[PBEsol] monoclinic AgBi2S3Br [P21/m], (010)-oriented surface, 6.0 Å thin film: electron affinity = 4.67 eV
[PBE+D3] CuPt-type In0.5Al0.5P, (11-20)-oriented surface, 8.1 Å thin film: electron affinity = 3.92 eV